First-principles data

Compound, Symmetry, Case, Method, Result
InGa2P2Sb, "Cm, no. 8", -, DFT-r2SCAN, computed electronic band gap 0.81 eV
cubic inverse perovskite Ca3GeO, -, "ε = +1.5% along [001], all other strain components zero", PET-OMat-S (machine-learned potential), energy relative to the unstrained structure 1.683 meV/atom; stress along the uniaxial loading direction (positive for tension) 1.678 GPa